Simulation summary

HSE06 gives Ge$_\text{Al}$ in PtCu$_{2}$Al [I-4m2, tetragonal] (1-in-8 replacement) an average DOS within approximately ±0.4 eV of the Fermi level of 0.276 states/eV per atom. r2SCAN gives SrRuIr$_{2}$Ga$_{4}$ [R-3m, rhombohedral] an average DOS within approximately ±0.4 eV of the Fermi level of 0.361 states/eV per atom. HSE06 predicts that neutral Pt$_\text{S}$ (site 2 of 4) in NbSnPt$_{2}$S$_{8}$ [C2/m, monoclinic] (periodic cell with 24 atoms) (remark: doubtful: the average over energy may be far from the value at the Fermi level itself, and can even change the other way) has an average DOS within approximately ±0.4 eV of the Fermi level of 0.139 states/eV per atom. r2SCAN-L gives Ti$_\text{Zr}$ in Zr$_{2}$Ir$_{3}$PtSi$_{4}$ [C222, orthorhombic] (1-in-6 replacement) an average DOS within approximately ±0.4 eV of the Fermi level of 0.426 states/eV per atom. PBEsol gives a neutral Si vacancy (site 2 of 2) in TiMoSi2C4 [P3m1] (32-atom cell) an average DOS within approximately ±0.4 eV of the Fermi level of 0.261 states/eV per atom. LDA gives CaTi4O8 [R-3m] an average DOS within approximately ±0.4 eV of the Fermi level of 0.520 states/eV per atom. r2SCAN predicts that neutral O$_\text{i}$ in LaRu [P6$_{3}$/mmc, hexagonal] (periodic cell with 32 atoms) (remark: doubtful) has an average DOS within approximately ±0.4 eV of the Fermi level of 0.509 states/eV per atom. WC predicts that NbMo3Al2C2 [P3m1] has an average DOS within approximately ±0.4 eV of the Fermi level of 0.529 states/eV per atom. LDA predicts that neutral B$_\text{Ga}$ (3-fold site) in GaB$_{3}$N$_{2}$P$_{2}$ [Cm, monoclinic] (periodic cell with 32 atoms) has an average DOS within approximately ±0.4 eV of the Fermi level of 0.111 states/eV per atom. PBEsol predicts that neutral Va$_\text{Ag}$ in Ta$_{2}$AgAl$_{3}$ [P6$_{3}$/mmc, hexagonal] (periodic cell with 36 atoms) has an average DOS within approximately ±0.4 eV of the Fermi level of 0.319 states/eV per atom. PBEsol gives Ag$_\text{Pd}$ (next to 8 Au and 4 Pd) in Pd$_{3}$Au$_{4}$Bi [I4/mmm, tetragonal] (1-in-15 replacement) an average DOS within approximately ±0.4 eV of the Fermi level of 0.439 states/eV per atom. HSE06 gives VPdNi$_{4}$ [F-43m, cubic] an average DOS within approximately ±0.4 eV of the Fermi level of 0.553 states/eV per atom. HSE06 predicts that RhAuSn2 [P-3m1] has an average DOS within approximately ±0.4 eV of the Fermi level of 0.380 states/eV per atom. PBEsol gives ordered Sn$_{0.3}$Ge$_{0.4}$Si$_{0.3}$ [Imm2, orthorhombic] an average DOS within approximately ±0.4 eV of the Fermi level of 0.061 states/eV per atom. vdW-DF-C09 gives Zr$_{5}$Te$_{4}$ [I4/m, tetragonal] an average DOS within approximately ±0.4 eV of the Fermi level of 0.683 states/eV per atom. r2SCAN gives Rb2NaNbOF5 [I4mm] (remark: doubtful: the average over energy may be far from the value at the Fermi level itself, and can even change the other way) an average DOS within approximately ±0.4 eV of the Fermi level of 0.281 states/eV per atom. PBEsol gives neutral C$_\text{i}$ in Sr$_{2}$Au$_{4}$ZnGe$_{3}$ [P-4m2, tetragonal] (periodic cell with 30 atoms) an average DOS within approximately ±0.4 eV of the Fermi level of 0.389 states/eV per atom. r2SCAN gives Pb$_\text{Ag}$ (next to 8 Ag, 3 Mg and 1 Y) in MgYAg$_{6}$ [C2/m, monoclinic] (Pb doping level: 4.17%) an average DOS within approximately ±0.4 eV of the Fermi level of 0.352 states/eV per atom. PBEsol predicts that Rh$_\text{Mo}$ in A15 trimolybdenum silicide [Pm-3n, cubic] (1-in-24 replacement) has an average DOS within approximately ±0.4 eV of the Fermi level of 0.541 states/eV per atom. PBEsol gives Pd substituting for Pt (next to 3 Ge, 5 Pt and 2 Si) in Pt6Ge3Si [C2/m] (1 in 18) an average DOS within approximately ±0.4 eV of the Fermi level of 0.350 states/eV per atom. PBEsol predicts that an Ag atom occupying an Au lattice site (AgAu) in Hf₂AuN [No. 194] (1 in 8) has an average DOS within approximately ±0.4 eV of the Fermi level of 0.475 states/eV per atom. r2SCAN gives Zr6VSb2 [P31m] an average DOS within approximately ±0.4 eV of the Fermi level of 0.815 states/eV per atom. HSE06 predicts that As$_\text{P}$ in La$_{8}$P$_{3}$NS$_{3}$ [R-3m, rhombohedral] (1-in-6 replacement) has an average DOS within approximately ±0.4 eV of the Fermi level of 0.529 states/eV per atom. PBEsol predicts that F$_\text{O}$ (4-fold site) in BaPr$_{2}$CuO$_{5}$ [P4/mbm, tetragonal] (1-in-20 replacement) has an average DOS within approximately ±0.4 eV of the Fermi level of 1.185 states/eV per atom, a spin polarization near E$_{F}$ of 93.39 %, a net magnetic moment of the simulation cell (spin only) of 13 μB and a largest local spin magnetic moment μ$_{spin}$ of 1.656 μB.